Within r²SCAN, LiNi6Si6 (P6/mmm) is found to have an unscreened plasma frequency of 3.96 eV, a square root of the mean-square Fermi velocity of 5.57 ×10⁵ m/s, an interconnect figure of merit ρλ of 18.0 ×10⁻¹⁶ Ω m², an ω_p,min of 2.47 eV, a largest intraband plasma frequency of 5.91 eV and a resistivity × MFP along the best axis of 8.43 ×10⁻¹⁶ Ω m².
Cs4FeO3 (P-1) was studied in HSE, where its calculated minimum direct band gap equals 2.55 eV.
Within r2SCAN+rVV10 shifted to the HSE06 gap, Na2Pb2O3 (C2/m) is found to have a principal refractive index at 589 nm (22° from a) of 2.28, an index of refraction at 589 nm for light polarized 32° from the c-axis of 2.44 and a refractive index n_b at 589 nm of 2.47.
Within r²SCAN, ZrCo4Ge2 (P42/mnm) is found to have a Zr magnetic moment of 0.03 μ_B and a Co magnetic moment of 1.68 μ_B.
Within r²SCAN, Sr2ZnO2Cl2 (I4/mmm) is found to have an electron effective mass m* of 0.42 m_0.
Within r²SCAN, Mo2Cr (Cmcm) is found to have a distance between the nearest molybdenum and chromium atoms of 2.61 Å and a minimum Mo–Mo interatomic distance of 2.66 Å.
Within r²SCAN, Sr4Au2N (I4/mmm) is found to have a L* (CIELAB colour) of 65, a CIELAB red-green coordinate a* of 0.00, a CIELAB b* (+ yellow, − blue) of 2 and a CIELAB chroma C* of 2.
ZrNi5Si (P4/mmm) was studied in r²SCAN, where its electron occupation of the 4d subshell per zirconium atom equals 3.2, its mean energy of the filled zirconium 4d states measured from the Fermi level equals -3.40 eV, its electron occupation of the 3d subshell per nickel atom equals 8.9, its mean energy of the filled nickel 3d states measured from the Fermi level equals -2.49 eV, its electron occupation of the 3p subshell per silicon atom equals 3.2 and its mean energy of the filled silicon 3p states measured from the Fermi level equals -4.71 eV.
hexagonal delafossite YCuO2 was studied in HSE, where its calculated minimum direct band gap equals 4.06 eV and its calculated E_g (with SOC) equals 3.93 eV. As measured, YCuO2 (phase not stated) has an optical gap of 3.5 eV.
Ba2Ca6Pt (Fm-3m) was studied in r²SCAN, where its ε_1 at 633 nm equals -5.5 and its imaginary part of the dielectric constant at a wavelength of 633 nm equals 9.1.
C16H18FNO2 (C2) was studied in r2SCAN+rVV10, where its electron m* (∥ b) equals 12 m_0, its conduction-band effective mass at 10° from [10−1] equals 15 m_0 and its conduction-band effective mass at 23° from [101] equals 26 m_0.
Within r2SCAN+U+rVV10, Na2InVBr6 (P1) is found to have an E_form of -1.2 eV atom⁻¹.